Crystal; Symmetry; Theory; Remark; Result
PbCu2O2; C2/c, No. 15; DFT (r2SCAN); no self-trapped carrier was found; "stabilization energy due to electron self-trapping 0.00 eV; small electron polaron binding energy on a metal or metalloid site 0.00 eV"
NbSe5; P-1; r2SCAN+rVV10; -; ΔEf -0.41 eV per atom